DFT (PBEsol) run on Ti2GeO6 (C222) finished: V/N = 19 Å3/atom
DFT (PBEsol) run on AuCu3Zn4 (P4/mmm), Cu_Au⁰ defect, calculated in a cell of 32 atoms finished: electronic density of states near the Fermi level (within about 0.4 eV) = 0.259 states/eV per atom
hybrid DFT (HSE06) run on Zr5C4N(0 1 0) surface (Immm), 7.0 Å thick (remark: doubtful: it includes the strain energy of another functional's geometry) finished: surface energy per unit area = 1.7 J m⁻²
DFT (r2SCAN) run on BaScIrO6(11-20) surface (P312), 10.6 Å thick finished: IP = 5.7 eV
DFT-LDA run on ordered Bi2S2.5Se0.5(0 1 0) surface (C2/m), 8.1 Å thick finished: IP = 5.6 eV
LDA (VWN) run on CaPdIn2 (Cmcm) finished: electronic density of states near the Fermi level (within about 0.2 eV) = 0.419 states/eV per atom
DFT-LDA run on Ba2IrCuS5O (Cm) (remark: doubtful: it includes the strain energy of another functional's geometry) finished: heat of formation = -1.2 eV per atom
DFT (PBEsol) run on PuOBr (P4/nmm), (100) surface, 8.1 Å film (remark: doubtful) finished: electronic density of states near the Fermi level (within about 0.2 eV) = 1.931 states/eV per atom, DOS spin polarization near EF = 100 %
DFT (PBEsol) run on ordered Sn0.125Ge0.625Si0.25 (Pmm2), V_Ge⁰ defect (next to 3 Ge and 1 Si), calculated in a cell of 32 atoms finished: electronic density of states near the Fermi level (within about 0.4 eV) = 0.249 states/eV per atom
PET-OMAD-S (machine-learned potential) run on Nb14MoRh (P4/mmm), Zr_Nb defect (site 1 of 5), site fraction 1/28 finished: energy of substitution = 0.4 eV
PET-MAD-S 1.6 (machine-learned potential) run on Nb4SbSe8 (F-43m) (remark: without LO-TO splitting) finished: highest optical phonon frequency at Γ = 249 cm⁻¹
DFT-LDA run on MoWPt4Si6 (Pm) (remark: doubtful: it includes the strain energy of another functional's geometry) finished: heat of formation = -0.6 eV per atom
v2-sregTM run on Sr2CaAu (Pnma), (010) surface, 5.2 Å film finished: electronic density of states near the Fermi level (within about 0.2 eV) = 0.989 states/eV per atom
OFR2 run on Au3In (Pm-3m), neutral C interstitial, 32-atom cell finished: electronic density of states near the Fermi level (within about 0.4 eV) = 0.341 states/eV per atom
EV93 run on BeZnCd4Te6 (Cm) finished: hole conductivity effective mass (directional harmonic mean) = 0.307 mₑ
hybrid DFT (HSE06) run on RuAsTe (P-1) finished: calculated widest band gap in the vicinity of the Fermi level = 1.705 eV, calculated occupied-unoccupied gap = 1.705 eV